DFT results

When Hf2SnSiO8 (P-1) is calculated with SevenNet-l3i5 (machine-learned potential), the formation energy from the elements is -2.7 eV atom⁻¹.
When SrCaH4 (Pmn21) is calculated with PBE, the formation energy from the elements is -0.5 eV atom⁻¹.
When HfN<sub>8</sub>Pb<sub>2</sub>Si<sub>3</sub> (C2, #5) is calculated with PBEsol (remark: doubtful), the formation energy from the elements is -0.5 eV atom⁻¹.
We ran PET-OMat-S (machine-learned potential) on GeNi<sub>4</sub>Si<sub>3</sub> (Amm2, #38) and found that its formation energy from the elements is -0.4 eV atom⁻¹.